{"formula": "Ca₂MgPt₄Al₃", "sg": "P-4m2, #115", "xc": "TPSS", "remark": "doubtful: it includes the strain energy of another functional's geometry", "formation energy [eV/atom]": -0.88}
{"formula": "Ba₂GaSbO₆", "sg": "Fm-3m, #225", "xc": "HSE", "formation energy [eV/atom]": -2.28}
{"formula": "PdNi₆In₃Sn₂", "sg": "P-3m1, #164", "xc": "r²SCAN", "formation energy [eV/atom]": -0.11}
{"formula": "CeRuCo", "sg": "Imma, #74", "xc": "GGA-PBEsol", "formation energy [eV/atom]": -0.24}
{"formula": "VTe2", "sg": "P-6m2", "xc": "HSE", "remark": "doubtful: it includes the strain energy of another functional's geometry", "formation energy [eV/atom]": -0.47}
{"formula": "Ca₄Au₄Si₃Ge", "sg": "R3, #146", "xc": "GGA-PBEsol", "formation energy [eV/atom]": -0.62}
{"formula": "Sc₆MgZnN₂", "sg": "R32, #155", "xc": "LDA", "remark": "doubtful: it includes the strain energy of another functional's geometry", "formation energy [eV/atom]": -1.03}
{"formula": "Sr₂RhH₅", "sg": "I4mm, #107", "xc": "MACE-MPA-0 (machine-learned potential)", "formation energy [eV/atom]": -0.63}
{"formula": "MnAu3Al", "sg": "P21/m", "xc": "SevenNet-0 (machine-learned potential)", "formation energy [eV/atom]": -0.25}
{"formula": "Bi₂SbSe₄", "sg": "Imma, #74", "xc": "LDA", "formation energy [eV/atom]": -0.21}
{"formula": "ScAgIn₂", "sg": "Fm-3m, #225", "xc": "SevenNet-l3i5 (machine-learned potential)", "formation energy [eV/atom]": -0.21}
{"formula": "Ba₃Ge₄", "sg": "Immm, #71", "xc": "PET-OMAD-S (machine-learned potential)", "formation energy [eV/atom]": -0.57}
{"formula": "FeCoNi₃", "sg": "R3m, #160", "xc": "BEEF-vdW", "remark": "doubtful: it includes the strain energy of another functional's geometry", "formation energy [eV/atom]": 0.00}
{"formula": "BaSrSTe", "sg": "R3m, #160", "xc": "PET-MAD-S 1.6+D3(BJ) (machine-learned potential)", "formation energy [eV/atom]": -2.32}
{"formula": "Ca₄Ti₃O₁₀", "sg": "I4/mmm, #139", "xc": "SCAN", "remark": "doubtful: it includes the strain energy of another functional's geometry", "formation energy [eV/atom]": -3.46, "lab value": "Ca4Ti3O10 (Pbca): formation enthalpy = -5664.7 kJ/mol, or -3.4536 eV/atom (298 K)"}
{"formula": "MgSc₂O", "sg": "R-3m, #166", "xc": "r²SCAN", "formation energy [eV/atom]": -1.60}
{"formula": "SnGeSi₁₀", "sg": "P3m1, #156", "xc": "MS0", "formation energy [eV/atom]": 0.08}
{"formula": "CoPtNi6", "sg": "P-6m2", "xc": "LDA", "formation energy [eV/atom]": 0.01}
{"formula": "YAuSi", "sg": "P6₃/mmc, #194", "xc": "r²SCAN", "formation energy [eV/atom]": -0.93}
{"formula": "Sn4SiGe3", "sg": "Pmm2", "xc": "optB86b-vdW", "remark": "doubtful: it includes the strain energy of another functional's geometry", "formation energy [eV/atom]": 0.09}
{"formula": "LaAu₂ZnPb", "sg": "P4/nmm, #129", "xc": "optB88-vdW", "remark": "doubtful: it includes the strain energy of another functional's geometry", "formation energy [eV/atom]": -0.43}
{"formula": "Co₅Pd₄Ni", "sg": "P3m1, #156", "xc": "r²SCAN", "remark": "doubtful: it includes the strain energy of another functional's geometry", "formation energy [eV/atom]": 0.07}
{"formula": "HfPdAu", "sg": "I4mm", "xc": "PET-OMat-S (machine-learned potential)", "formation energy [eV/atom]": -0.79}
{"formula": "Ag₂InGa₄", "sg": "C2/m, #12", "xc": "optB88-vdW", "remark": "doubtful: it includes the strain energy of another functional's geometry", "formation energy [eV/atom]": 0.08}
{"formula": "AlNb₂Mo", "sg": "P4/mmm, #123", "xc": "RPA@r²SCAN", "formation energy [eV/atom]": -0.17}
{"formula": "La₄PSe₃", "sg": "I4/mmm, #139", "xc": "r²SCAN", "formation energy [eV/atom]": -2.19}
{"formula": "NbWCo₉Cu", "sg": "R3m, #160", "xc": "MS0", "remark": "doubtful: it includes the strain energy of another functional's geometry", "formation energy [eV/atom]": -0.06}
{"formula": "TaCoNiAl₅", "sg": "Pmm2, #25", "xc": "GGA-PBEsol", "formation energy [eV/atom]": -0.34}
{"formula": "Na₃VTe₄", "sg": "I-43m, #217", "xc": "r²SCAN+D3(BJ)-ATM", "formation energy [eV/atom]": -0.72}
{"formula": "Cu₆Si₂O₇", "sg": "P2/c, #13", "xc": "r²SCAN", "formation energy [eV/atom]": -1.36}
{"formula": "NaFeF₆", "sg": "R-3, #148", "xc": "vdW-DF-cx", "remark": "doubtful: it includes the strain energy of another functional's geometry", "formation energy [eV/atom]": -2.27}
{"formula": "Cs₃MoO₈", "sg": "I-42m, #121", "xc": "r²SCAN", "formation energy [eV/atom]": -1.33}